formula & symmetry & system & theory & work function [eV] \\
\hline
NiNbZrP & P21/m, monoclinic & (010) facet, 5.3 Å thick film & r2SCAN & 3.64 \\
Sc3SiSe & P21/m, monoclinic & (100) facet, 14.9 Å thick film & optB86b-vdW & 3.35 \\